At the r2SCAN level, substitutional F on the S site (FS) (next to 1 Mg, 1 Sc and 2 Ti) in magnesium scandium titanium sulfide MgScTiS4 (Imma) (12.5% F-doped) shows a DOS near E_F (about ±0.4 eV) of 0.202 states/eV per atom, an electron spin polarization in an energy window around E_F of 85.29 %, a M_tot per cell of 3 Bohr magnetons and a maximum spin magnetic moment on a single atom of 1.119 Bohr magnetons.
At the HSE06 level, substitutional S on the P site (SP) in palladium zinc phosphide Pd5ZnP (P4/mmm) (1 in every 4 substituted) shows a DOS near E_F (about ±0.4 eV) of 0.218 states/eV per atom.
According to r2SCAN, FeZnSnO4 (Imma) has a DOS near E_F (about ±0.4 eV) of 0.170 states/eV per atom, an electron spin polarization in an energy window around E_F of -89.63 % and a maximum spin magnetic moment on a single atom of 3.595 Bohr magnetons.
At the HSE06 level, substitutional Cl on the P site (ClP) in strontium scandium phosphide SrScP (P4/nmm) (1 in every 8 substituted) shows a DOS near E_F (about ±0.4 eV) of 0.547 states/eV per atom.
According to PBEsol, Ti substituting for Pt in CoPt3 (Pm-3m) (1 in 24) has a DOS near E_F (about ±0.4 eV) of 1.244 states/eV per atom, an electron spin polarization in an energy window around E_F of -46.79 % and a maximum spin magnetic moment on a single atom of 1.849 Bohr magnetons.
According to PBEsol, La4Au3Pb intermetallic (Pmm2) has a DOS near E_F (about ±0.4 eV) of 0.999 states/eV per atom.
At the r²SCAN+D3(BJ)-ATM level, neutral Sr on the Mg site (SrMg) (site 2 of 3) in SrCa2Mg9 intermetallic (R-3m) (cell size N_atoms = 48) shows a DOS near E_F (about ±0.4 eV) of 0.572 states/eV per atom.
At the SOGGA level, TaW3S5Se3 (P3m1) shows a DOS near E_F (about ±0.4 eV) of 0.193 states/eV per atom.